Computed values

Task: estimate the PET-OMat-S (machine-learned potential) result for InAl₄As₄Sb (space group I4̄m2) (under 4 GPa).
Answer: mean atomic volume 24.4 Å3/atom

Task: estimate the sX-LDA result for FeO₄ (space group I4̄2m).
Answer: mean atomic volume 12.2 Å3/atom